Simulation summary

We ran rev-vdW-DF2 on the reaction Ru(MeCp)2* → Ru(MeCp)* + (MeCp)* on Ru(0001) precovered with 7.5 CO per nm² (1.59 nm² of surface per periodic cell) and found that its breaking Ru-C bond distance at the TS is 2.15 Å, its modulus of the imaginary harmonic frequency of the transition structure on a rigid slab is 84 1/cm, its Q_ads^TS (Bader, net) is 0.44 e and its zero-point energy contribution to the forward activation barrier is -0.02 eV. When the reaction Ru(cyclo[CCHCHCHCH])(Cp)* → Ru(Cp)* + cyclo[CCHCHCHCH]* on Al/Ru-terminated RuAl(110) is calculated with rev-vdW-DF2 (remark: the barrier may be too low, as DFT didn't follow the whole path), the breaking Ru-C bond distance at the TS is 2.89 Å, the modulus of the imaginary harmonic frequency of the transition structure on a rigid slab is 8 1/cm, the Q_ads^TS (Bader, net) is -1.06 e and the zero-point energy contribution to the forward activation barrier is -0.08 eV.